formula & system & method & remark & vertical level above valence band of monolayer MoS2 (charge 0 to +1) [eV] & relaxation energy after the vertical transition (charge 0 to +1) [eV] & mass-weighted displacement ΔQ between the charge states (+1/0) [amu^½ Å] \\
\hline
O vacancy near the a-Al$_{2}$O$_{3}$/monolayer-MoS$_{2}$ interface & a-Al$_{2}$O$_{3}$ side, 4.4 Å from interface 1, site with 3 Al nearest neighbors & HSE06+D3(BJ) & one site in one model; one charge is only metastable; not converged with the cell's size; this method missed its lab check; includes rebonding & 0.91 & 1.51 & 6.0 \\